First-principles data

| crystal | space group | theory | remark | result |
|---|---|---|---|---|
| GaIn₃SSe₃ | P3m1 | PET-MAD-S 1.6+D3(BJ) (machine-learned potential) | - | Voigt–Reuss–Hill shear modulus 17.02 GPa; VRH Young's modulus 43.18 GPa; C11 77.27 GPa; C12 25.82 GPa; C13 12.63 GPa; C33 41.08 GPa |
| AsGaInN | P3m1 | DFT-LDA | doubtful | average electron speed at the Fermi level 4.908 10⁵ m/s |